Simulation summary

Ir thermal ALD on Ir(111) with Ir(C2H4)2(acac) as precursor and HCOOH as co-reactant, doses: 10 Pa for 2 s then 100 Pa for 10 s, with 5 s purges, acac: acetylacetonate by a mean-field microkinetic model on optB88-vdW//rev-vdW-DF2 (worse than guessing on published processes) (remark: this model missed its lab check; the model has no sink for the precursor's carbon, so any that stays limits growth; no growth of Ir, with solid C favoured; that may be false, as this functional puts deposition too far uphill; not yet steady) → net Ir loading per cycle at T = 100 °C 0.016 atoms/nm²